Simulation summary

(101̄2) twin boundary of WC-structure TaN doped with Cu on an interstitial site, solute coverage of one atom per 0.69 nm²
functional: DFT (PBEsol)
remark: not checked against measurements
ground-state-site segregation energy from an interstitial site in bulk TaN (negative if energetically favourable): -5.19 eV